Computed values

r²SCAN run on Ca2ZrN2 (space group P-3m1, No. 164), spin-orbit: if heavy finished: r2SCAN resistivity of a square wire of width 8 nm at 300 K, including any spin-orbit correction = 21.7 uOhm cm
r2SCAN+U, with HSE06's ε∞ run on CaVO3 (space group P21/c, No. 14) finished: maximum zone-center phonon frequency with LO-TO splitting = 817 cm⁻¹, highest principal index of refraction = 2.51
r2SCAN+rVV10 run on NaLaO2 (space group I41/amd, No. 141) finished: ΔEf = -2.92 eV per atom
r²SCAN run on CaLa(O2)2F (space group Pnma) finished: ΔEf = -2.61 eV per atom
r2SCAN+rVV10 run on CH2O2F2·HF (space group P-1, No. 2) finished: compression modulus = 16 GPa
r2SCAN, from the Fermi surface run on Cu3AlTe4 (space group Pmn21) finished: average plasma frequency = 2.93 eV
r2SCAN+U run on AlWOF5 (space group I4/m), temperature: 300 (remark: without scattering by spins) finished: largest eigenvalue of κ_lat (r2SCAN+U, phonon BTE, T = 300 K) = 9.59 W/m·K, r2SCAN+U BTE mean phonon thermal conductivity at 300 K neglecting phonon-isotope scattering = 8.37 W/m·K, a-axis lattice thermal conductivity κ_lat at 300 K (r2SCAN+U, phonon BTE) = 7.72 W/m·K, κ_lat,b (300 K, BTE, r²SCAN+U) = 7.72 W/m·K, lattice thermal conductivity along the c axis at 300 K (BTE, r2SCAN+U) = 9.59 W/m·K
r2SCAN+rVV10 run on ReB2S4 (space group P-1) finished: compression modulus = 56 GPa
r²SCAN run on Na5Al(PO4)2F2 (space group P-3) finished: compression modulus = 75 GPa
r2SCAN+rVV10 run on Hg2GaTe3I (space group P21) finished: ΔEf = -0.29 eV per atom
r²SCAN run on LiGa3As2Se2 (space group P-4m2) finished: r2SCAN high-frequency relative permittivity = 7.81
r2SCAN+D4 run on Y2Hg9Ge4F24 (space group P-1, No. 2) finished: volume = 16.0 Å3/atom
strained cells' stresses (r2SCAN) run on Cu2S (space group P43212, No. 96), temperature: 600, bands: hse06, carriers: holes, doping: 19 finished: longitudinal elastic stiffness given to AMSET = 146 GPa
r²SCAN run on Mo2MnB2 (201) (space group P4/mbm, No. 127) finished: surface energy γ = 3.01 J m-2
HSE run on CaLa2Al2O7 (space group I4/mmm, No. 139) finished: calculated band gap = 4.30 eV
r2SCAN+U run on KGaV2O7 (space group P21/c) finished: a-axis lattice thermal conductivity κ_lat at 300 K (r2SCAN+U, phonon BTE) = 2.61 W/m·K, κ_lat,b (300 K, BTE, r²SCAN+U) = 2.26 W/m·K, lattice thermal conductivity along the c axis at 300 K (BTE, r2SCAN+U) = 2.77 W/m·K, largest eigenvalue of κ_lat (r2SCAN+U, phonon BTE, T = 300 K) = 2.90 W/m·K, thermal-conductivity-weighted median phonon mean free path Λ50 at 300 K (Boltzmann transport, r2SCAN with Hubbard U) = 23.6 nm, r2SCAN+U BTE mean phonon thermal conductivity at 300 K neglecting phonon-isotope scattering = 2.58 W/m·K
r²SCAN run on Sn2TaSe2 (space group P63/mmc, No. 194) finished: energy width of the hyperbolic regime = 0.00 eV, C* = 8, L* = 79, a* (redness/greenness) = 7, yellowness (b*) = 5, lowest of the three principal plasma energies = 2.36 eV
r²SCAN run on InSn2SbO8 (space group C2/m, No. 12) finished: crystallographic density Dx = 6.86 g/cc, energy of cohesion = 4.64 eV per atom
r²SCAN run on Au4Cd3Zn (space group Cmmm, No. 65) finished: vF (rms) = 13.28 10⁵ m/s, ωp,a = 7.88 eV, plasma energy along the b direction = 7.95 eV, c-axis plasma frequency = 7.96 eV
HSE run on orthorhombic perovskite TlCaCl3 finished: calculated minimum direct band gap = 4.64 eV
HSE run on Ga3(SeO4)2F5 (space group C2/c, No. 15) finished: total magnetic moment per atom = 0.00 μB per atom
r2SCAN+rVV10 run on MgHgSn2P4 (space group I-4) finished: κL along the highest-κ direction at 300 K (r2SCAN, BTE) = 4.81 W/m·K
r²SCAN run on Fe2Ir3Sn (space group P-3m1, No. 164) finished: largest site-resolved magnetic moment = 3.35 Bohr magnetons, μ0M = 0.00 T, spin polarization ratio at the Fermi energy (absolute value) = 0.00 %, energy of the lowest non-ferromagnetic order relative to the ferromagnetic state = -61 meV per magnetic atom
PBEsol, with the gap widened to HSE06's run on ZnGa2SiAs4 (space group I-42m, No. 121), carriers: electrons finished: electronic part of the relative permittivity after widening the bandgap to that of HSE06 = 10.7, static permittivity εs (HSE06-corrected band gap) = 12.6
G0W0 with spin-orbit coupling run on α-GeTe (space group R3m) finished: calculated band gap = 0.63 eV [lab value: optical gap 0.5 eV]
r2SCAN+U run on BaCu30O16 (space group C222) finished: volume = 13.6 Å3/atom
r²SCAN run on Cu3Au-type TiZn3 finished: largest site-resolved magnetic moment = 0.70 Bohr magnetons, μ0M = 0.00 T, spin polarization ratio at the Fermi energy (absolute value) = 0.00 %, energy of the lowest non-ferromagnetic order relative to the ferromagnetic state = -26 meV per magnetic atom
r²SCAN run on CdGa4ON4 (space group R3m, No. 160) finished: crystallographic density Dx = 6.44 g/cc, energy relative to the most stable decomposition products = 36 meV atom⁻¹, energy of cohesion = 4.16 eV per atom
r²SCAN run on AlAsO4 (space group I41md), temperature: 300, grain: 20 finished: κL along the highest-κ direction at 300 K (r2SCAN, BTE) = 30.92 W/m·K, isotropic average of the lattice thermal conductivity tensor at 300 K without isotopic disorder (phonon Boltzmann equation, r2SCAN meta-GGA) = 27.83 W/m·K, r2SCAN BTE 4ph share of heat-carrying phonon scattering at T = 300 K = 3.0 %, phonon mean free path at 50% cumulative lattice thermal conductivity at 300 K (BTE, r2SCAN) = 77.4 nm, lattice thermal conductivity κa at 300 K from r2SCAN BTE calculations = 26.24 W/m·K, r2SCAN lattice thermal conductivity κL in the b direction at 300 K from the phonon Boltzmann equation = 26.24 W/m·K
r2SCAN+rVV10 run on Li3LaAt6 (space group C2/m) finished: volume = 37.1 Å3/atom
r2SCAN+rVV10 run on Bi17As2 (space group R3) finished: total magnetic moment per atom = 0.00 μB per atom
r2SCAN+rVV10 run on YInTe4 (space group I4/mcm, No. 140) finished: crystallographic density Dx = 6.06 g/cc, energy relative to the most stable decomposition products = 146 meV atom⁻¹, energy of cohesion = 3.58 eV per atom